Computed values

Within r2SCAN, an iron-on-gallium substitution (Fe(Ga)) in tetragonal silver gallium disulfide (1 out of 8) is found to have a substitution energy E_sub of 1.00 eV.